| formula | symmetry | functional | result |
|---|---|---|---|
| LiYZrO₄ | P2/c | r²SCAN | net magnetic moment μ 0.00 Bohr magnetons per atom |
| Na₂FeScO₄ | R3̄m | r2SCAN+U | volumetric mass density 3.93 g/cm³; energy above the lowest-energy combination of other phases 10 meV/atom |